When Na2TlPuO6 in P2_1/c is calculated with r2SCAN, the hole effective mass at 8° from the c* axis is 2.1 m₀, the b-axis hole effective mass is 3.0 m₀ and the hole effective mass at 8° from the a axis is 3.1 m₀.
When PbCPH6Cl3 in Pm is calculated with r2SCAN+rVV10, the b-axis hole effective mass is 0.28 m₀, the m_h* at 2° from [10−1] is 0.33 m₀ and the m_h* at 2° from [101] is 0.37 m₀.
We ran r2SCAN+rVV10 on C12H6N4O2Zn in Pc and found that its hole effective mass at 13° from the a axis is 1.1 m₀, its hole effective mass at 13° from the c* axis is 2.0 m₀ and its b-axis hole effective mass is 40 m₀.
We ran r2SCAN+rVV10 on Tl2LaYSe4 in P2/m and found that its hole effective mass perpendicular to the ab plane is 0.21 m₀, its effective mass of holes in the a direction is 0.47 m₀ and its b-axis hole effective mass is 0.47 m₀.
When LaY2NpO8 in P2/m is calculated with r2SCAN, the effective hole mass along the crystallographic c axis is 0.56 m₀, the m_h* normal to the bc plane is 8.9 m₀ and the b-axis hole effective mass is 10 m₀.
When Rb3LiS2 in Ibam is calculated with r2SCAN+rVV10, the effective hole mass along the crystallographic c axis is 1.3 m₀, the effective mass of holes in the a direction is 5.0 m₀ and the b-axis hole effective mass is 13 m₀.
When CuGaZrS3 in Cmcm is calculated with r2SCAN, the b-axis hole effective mass is 0.28 m₀, the effective mass of holes in the a direction is 0.55 m₀ and the effective hole mass along the crystallographic c axis is 0.67 m₀.
We ran r2SCAN on RuS2 in Pnnm and found that its effective hole mass along the crystallographic c axis is 0.78 m₀, its effective mass of holes in the a direction is 0.81 m₀ and its b-axis hole effective mass is 1.1 m₀.